formula	space group	system	theory	result
Al2AsSb	P3m1	-	HSE06	calculated band gap 1.24 eV
Ru2Cu5Al5	R3, rhombohedral	-	PET-OMat-S (machine-learned potential)	lowest q = 0 optical phonon frequency ν_opt (minus sign if imaginary) 78.54 cm^-1
CuIn2Te4	I-4, tetragonal	(100) plane strained biaxially by +2%	PBE	electronic DOS in a window of about ±0.2 eV centered on the Fermi energy 0.541 states/eV per atom
HgMg2SeTe2	Imm2, orthorhombic	-	PET-MAD-S 1.6+D3(BJ) (machine-learned potential)	bulk modulus B_0 41 GPa